rVV10 predicts that the point defect Ta_Se in beta-indium(II) selenide (on 1 of 16 sublattice sites) has a substitutional energy of 4.34 eV.

r²SCAN+SOC gives the point defect Br_Sn in alpha-elemental tin [Fd-3m] (on 1 of 32 sublattice sites) (remark: doubtful: it includes the strain energy of another functional's geometry) a substitutional energy of 0.88 eV.